Calculated properties

Compound & Space group & System & Theory & Remark & Result \\
\hline
threefold-coordinated Ge with two Si and one Ge neighbours and an unpaired dangling bond, near SiO$_2$ on relaxed Si$_{0.5}$Ge$_{0.5}$(001) & - & 0.9 Å into the Si0.5Ge0.5 from interface 1, total charge 0, reaction: Ge-H + H′2 → Ge-H′ + HH′ & HSE06 & one path at one site in one model; HSE06 and r2SCAN have different tops; this method missed its lab check & transition-state energy E$_{TS}$ referenced to the isolated neutral passivated dangling bond and H$_2$(g) 2.85 eV \\
regular Si-O bond near the interface of HfO2/nitrided SiO2 on Si(001) & - & 1.4 Å into the amorphous SiO2 from interface 2, the first interface of SiO2 with HfO2, total charge 0, reaction: Si-O + H2 → Si-H + H-O & HSE06 + transition-state theory with a kT/h prefactor & one path at one site in one model; an end point may not be fully relaxed; not checked against measurements & log10 k$_r$ (s⁻¹, ZPE-corrected, T = 125 °C) 6.8; log10 k$_r$ (s⁻¹, ZPE-corrected, T = 400 °C) 9.5 \\
a-GeSe$_2$ & - & one NH3 molecule, most stable location in one simulation box, center-to-nearest-atom distance in undisturbed glass: 2.79 Å, shortest contact: N···Ge 1.99 Å & rev-vdW-DF2 on r2SCAN+rVV10 geometries & not checked against measurements; a learned potential made the glass; bonds of the glass change & incorporation energy E$_{inc}$ (free-gas reference, negative means bound) -0.89 eV \\
Al(CH$_3$CH(CH$_3$)O)(CH$_3$O)(CH$_3$)(g) + CH$_3$OH(g) → Al(CH$_3$CH(CH$_3$)O)(CH$_3$O)$_2$(g) + CH$_4$(g) & - & - & r2SCAN-D4//ωB97X-D3(BJ) & - & ΔH$_r$(T = 298 K) -133.0 kJ mol⁻¹ \\
N/Ru(10-10) with 2.2 N atoms nm⁻² adsorbed on the originally clean surface & - & reaction NH3(g) → N(surface) + 3/2 H2(g), 0.92 nm² surface cell & rev-vdW-DF2//r2SCAN+rVV10 & r2SCAN+rVV10 missed its lab check; r2SCAN+rVV10's magnetism here may be an artefact & average reaction energy from zero to this coverage 0.07 eV \\
GaN & - & gold substitutional on gallium (Au$_{\mathrm{Ga}}$), charge +1, spin 3/2, about C3v symmetry, nucleus: Au with 4 N at 2.12 Å, part of the defect and with the most spin & HSE06 & transition-metal guests' couplings missed their lab check; the orbital term is left out, and may be large & isotropic hyperfine parameter a for ¹⁹⁷Au -142 MHz; dipolar part T of the ¹⁹⁷Au hyperfine coupling (A∥ = a$_{iso}$ + 2T) 0.36 MHz \\
amorphous In-Ga-Zn-O (In:Ga:Zn = 1:3:6) & - & In atom (bonded to 4 O at 2.01 to 2.11 Å), defect-free, melt-quenched sample 7 & r2SCAN & such values missed their lab check, which had only other elements; a learned potential made the glass & quadrupole coupling constant C_Q of ¹¹⁵In -272 MHz; electric-field-gradient (EFG) asymmetry η 0.80 \\
single Zn atom adsorbed on monolayer 1T-PtSe$_2$ & - & - & transition-state theory on PBEsol with r2SCAN+rVV10's prefactor & the same calculation in r2SCAN+rVV10 missed its lab check on barriers; only a scale, as the barrier is under 3 kT & single-path hopping rate in the most favorable direction at 400 °C 4.5e+11 s⁻¹ \\
GaP & - & complex of a gallium vacancy and a tellurium substitutional on phosphorus (V$_{\mathrm{Ga}}$–Te$_{\mathrm{P}}$), charge +1, spin 3/2, about C3v symmetry, nucleus: Ga with 4 P at 2.35 to 2.37 Å, 2.36 Å from the atom with the most spin, mean of 3 alike & HSE06 & the ground state is unsure; the isotropic part lacks core polarization & gallium-69 hyperfine parameter along the principal axis of weakest coupling -11.8 MHz; ⁶⁹Ga principal hyperfine coupling constant (second largest in magnitude) -15.9 MHz; largest-magnitude principal value of the ⁶⁹Ga hyperfine tensor -16.9 MHz \\
AlN & - & complex of an aluminum vacancy and a gallium substitutional on aluminum (V$_{\mathrm{Al}}$–Ga$_{\mathrm{Al}}$), charge -1, spin 1, about C1 symmetry, nucleus: Al with 4 N at 1.87 to 1.90 Å, 1.87 Å from the atom with the most spin & PBEsol on HSE06 geometries & - & quadrupole coupling constant C$_Q$(²⁷Al) 3.64 MHz; local spin population from Voronoi analysis 0.002 electrons \\
Sc in place of one Rh atom 4.3 Å below the Rh(111) surface & - & - & r2SCAN+rVV10 on rescaled rev-vdW-DF2 geometries & the same calculation in rev-vdW-DF2 missed its lab check on pure metals; the slab may have a lower magnetic state & formation energy of substitutional Sc on the Rh site (referenced to the elemental solids) -2.06 eV \\
AlTa$_2$C & P6$_3$/mmc & niobium substitutional on tantalum (Nb$_{\mathrm{Ta}}$) & PBEsol on r2SCAN geometries & not checked against measurements & heat of solution of niobium (references: bulk Nb and bulk Ta) -0.03 eV \\
the reaction SiCl4* → SiCl3* + Cl* on Si-terminated tetragonal WSi2(112) precovered with 14.5 Si per nm² & - & 1.24 nm² cell & RPBE//rev-vdW-DF2 & the search may have missed a lower arrangement of the layer; the saddle is mainly another motion than the bond's breaking & saddle-point energy with respect to the gaseous reactant 0.90 eV \\
amorphous In-Ga-Zn oxide (In:Ga:Zn = 1:2:1) & - & O atom (bonded to 2 In, 1 Ga and 1 Zn at 1.92 to 2.30 Å), defect-free, quenched sample 7 & HSE06 on r2SCAN geometries & such values missed their lab check; a learned potential made the glass & ¹⁷O C_Q 3.76 MHz \\
4H-SiC & P6$_3$mc & complex of a germanium substitutional on silicon and a beryllium substitutional on silicon (Ge$_{\mathrm{Si}}$–Be$_{\mathrm{Si}}$), 4H structure, charge state -2, at the silicon site coordinated by 4 carbon atoms at 1.89 to 1.90 Å & r2SCAN & - & Bader charge on a single C atom at 3.4 Å from the defect centre -2.50 e; Si Bader charge averaged over 4 atoms located 4.0 Å from the center of the defect 2.77 e; Bader charge on a single Si atom at 4.5 Å from the defect centre 2.77 e \\
a single W adatom on Al(111) with Mn in a quarter of its top layer & - & - & transition-state theory on RPBE & not checked against measurements; the search for paths was incomplete; a lower site may have been missed; the adatom is metastable, as it's lower once it enters or rearranges the surface; the adatom is partly embedded, or the surface buckles under it; the added element's arrangement is assumed; the prefactor is assumed, and may be tenfold off & adatom-surface atom exchange rate per path at 25 °C 4.2e+07 s⁻¹; adatom-surface atom exchange rate per path at 100 °C 5.7e+08 s⁻¹; adatom-surface atom exchange rate per path at 250 °C 1.2e+10 s⁻¹; adatom-surface atom exchange rate per path at 400 °C 7.2e+10 s⁻¹ \\
amorphous InGaZnO$_4$ cooled from the melt at 3 K/ps & - & O atom (bonded to 3 In and 1 Zn; 3.22 Å from the defect) at interstitial H (charge +1; as a hydroxyl; nearest metals Ga at 2.5 Å, In at 2.7 Å, Ga at 2.9 Å, In at 3.1 Å and Zn at 3.1 Å) & LAK on r2SCAN geometries & such values missed their lab check; a learned potential made the glass & ¹⁷O C_Q -1.31 MHz \\
V_As near the interface of coherently strained In$_{0.5}$Al$_{0.5}$As on In$_{0.5}$Ga$_{0.5}$As(001) & - & 2.2 Å into the In0.5Al0.5As from interface 1, at a site bonded to 2 Al + 2 In, Fermi level at the VBM of In0.5Ga0.5As, against grey As & HSE06 & one site in one model; includes a wider rearrangement of the stack; not checked against measurements & formation energy of the defect with charge q = -2 5.36 eV \\
Pca2_1 Hf$_{0.5}$Zr$_{0.5}$O$_2$(111) ferroelectric capacitor with Ir(111) electrodes under short-circuit boundary conditions & - & 6 cation planes thick, ordered alloy, fcc Ir strained to fit the film, abrupt single-domain model, polarization counted from cubic fluorite, with 1/2 F added for each outermost cation at its top interface, at the top electrode & RPBE on r2SCAN+rVV10 geometries & the same calculation in r2SCAN+rVV10 missed its lab check; includes any change in the interface's bonding & Δφ$_{Bn}$ on switching P from pointing toward the electrode to pointing away from it -0.12 eV \\
A-La$_2$O$_3$ & - & complex of a silicon substitutional on lanthanum and a germanium substitutional on lanthanum (Si$_{\mathrm{La}}$–Ge$_{\mathrm{La}}$), charge -1, spin 1/2, about C1 symmetry, nucleus: Si with 4 O at 1.62 to 1.68 Å and 1 La at 3.22 Å, part of the defect, 4.25 Å from the atom with the most spin & HSE06 & this charge is never the stable one; the isotropic part lacks core polarization & eigenvalue of A(²⁹Si) closest to zero -5.22 MHz; ²⁹Si principal hyperfine coupling constant (intermediate in magnitude) -5.34 MHz; ²⁹Si principal hyperfine coupling constant of largest magnitude -6.22 MHz \\
Al$_3$Nb & I4/mmm & vacancy-assisted copper migration, substitutional on the Al site, paired with V_Al & RPBE on r2SCAN geometries & the same calculation in r2SCAN missed its lab check & activation energy of diffusion at a fixed vacancy concentration 1.54 eV \\
CoSi & P213 & free-standing 1.1 nm thick (100) film, 20 atomic layers, both faces Co/Si-terminated and cut 0.87 Å above the next Co/Si layer, with 5.2 Cl atoms/nm² adsorbed in an ordered layer on the top face & PBEsol + non-self-consistent spin-orbit coupling on rescaled r2SCAN geometries & functionals differ widely on its moments & Fermi-level DOS normalized per conductor atom 0.572 states/(eV atom) \\
a-GeS$_2$ & - & one CO2 molecule, at one supercell's bottleneck, with a closest O–S contact of 2.88 Å and its centre 2.52 Å from the nearest atom of the empty host & r2SCAN+rVV10 & not checked against measurements; a learned potential made the glass; the barrier is only a lower bound for its path & permeation barrier (highest point on the lowest-barrier path through the glass, relative to the free gas) 0.36 eV; diffusion energy barrier ΔE$_{diff}$ (top of the easiest pathway through the glass, with the lowest-energy site as zero) 0.79 eV; ZPE correction to the activation energy of permeation 0.03 eV \\
gas-phase reaction SiCl$_3$NH$_2$ + NH$_3$ → SiCl$_2$(NH$_2$)$_2$ + HCl & - & - & PBE0-D3(BJ)//ωB97X-D3(BJ) & the same calculation in ωB97M-V missed its lab check on activation energies & activation enthalpy at 298 K relative to the separated reactants on the singlet surface 24.1 kJ mol⁻¹ \\
an N dangling bond (backed by three Ga) with added H near the interface of Si3N4 on the polar faces of GaN & - & 1.0 Å into the GaN from interface 2, the N face, (000-1), of GaN against Si3N4 & HISS & one site in one model; a lower structure may be missing; not checked against measurements & passivation energy ΔE$_{pass}$ w.r.t. molecular H$_2$ at E$_F$ − E$_{VBM}$ = E$_g$/2 in GaN (< 0 if exothermic) -2.36 eV \\
m-HfO$_2$ & - & complex of a tin substitutional on hafnium and an aluminum substitutional on hafnium (Sn$_{\mathrm{Hf}}$–Al$_{\mathrm{Hf}}$), defect charge 0, electron spin 1/2, point symmetry ~C1 & DD-PBE0 on HSE06 geometries & a lower, rearranged state exists & integrated spin density summed over all Al sites -0.01 electrons; integrated spin density summed over all Hf sites -0.01 electrons; integrated spin density summed over all O sites 1.03 electrons; integrated spin density summed over all Sn sites -0.01 electrons \\
GaMe3 adsorbed on β-Si3N4(0001) with 6.0 Si-H and 6.0 NH per nm² & - & coverage 0.67 per nm², intact & r2SCAN+rVV10 & - & adsorbate net charge from Bader analysis -0.06 e; change in vacuum level on adsorption 0.36 eV \\
O vacancy near the interface of SiO2 on Si3N4 (model 2) & - & a-SiO$_2$ side, 0.6 Å from interface 1, site with 2 Si nearest neighbors & TASK & one site in one model; the same calculation in HSE06 missed its lab check & effective correlation energy U_eff at charge state +1 0.16 eV; effective correlation energy U_eff at charge state 0 2.62 eV; effective correlation energy U_eff at charge state -1 1.46 eV \\
CoCl$_2$* → CoCl* + Cl* on Al/Co-terminated CoAl(110) with 5.5 preadsorbed C$_2$H$_5$ per nm² & - & surface cell area 0.91 nm² & r2SCAN+rVV10//rev-vdW-DF2 & the same calculation in rev-vdW-DF2 missed its lab check on clean surfaces' barriers; the energy of spin polarization is rev-vdW-DF2's; the program warned about an electronic state; the layer rearranges into a higher form than its reference, and a lower one may exist; the saddle has no imaginary mode on a rigid slab; the search may have missed a lower arrangement of the layer; the slab's lower magnetic state isn't used; may be off by tenths of an eV, from the treatment of spin & reverse activation barrier from the separately adsorbed products 1.15 eV \\
antiferrodistortive TiSrO$_3$ & - & ruthenium substitutional on titanium (Ru$_{\mathrm{Ti}}$), N↑ − N↓ equivalent to 2 μB at q = 0 and 1 μB at q = -1 & r2SCAN & depends on the cell's size; may include a distortion of the host itself; such values missed their lab check & energy released on relaxing charge state 0 from the equilibrium geometry of charge state -1 to its own 0.63 eV; Huang–Rhys factor S for relaxation in charge state 0 from the geometry of charge state -1 13; effective mode energy in charge state 0, one-dimensional 0/-1 configuration coordinate 34 meV; energy released on relaxing charge state -1 from the equilibrium geometry of charge state 0 to its own 0.63 eV; Huang–Rhys factor S for relaxation in charge state -1 from the geometry of charge state 0 13; effective mode energy in charge state -1, one-dimensional 0/-1 configuration coordinate 34 meV \\
solid Re(C6H5O)(CO)3 (C6H5O has SMILES [O-]C=C1C=CC=C1) & - & molecular crystal, space group P21/c, Z = 4 in the primitive cell & r2SCAN+rVV10//rev-vdW-DF2 & the same calculation in rev-vdW-DF2 missed its lab check on differences between like compounds & ΔE$_{sub}$ (static, no vibrations) 118.2 kJ mol⁻¹; subl. enthalpy (298 K) 112.2 kJ mol⁻¹ \\
amorphous In-Ga-Zn-O (In:Ga:Zn = 10:1:1) & - & H atom (of a hydroxyl; nearest O at 0.986 and 1.68 Å; its O has In at 2.13 Å (which has 5 O), In at 2.16 Å (6 O)) at interstitial H (charge -1; as a hydroxyl; nearest metals In at 2.4 Å, In at 2.5 Å, In at 2.7 Å, In at 2.9 Å and Ga at 3.2 Å) & HSE06 on r2SCAN geometries & such values missed their lab check, which had only other elements; a learned potential made the glass; it may ionize in a larger cell; metals trap two of the electrons, and in HSE06 such forms are almost never as stable as charge +1; includes a lasting rearrangement of the glass & ²H QCC (C_Q) 0.229 MHz; electric-field-gradient (EFG) asymmetry η 0.08 \\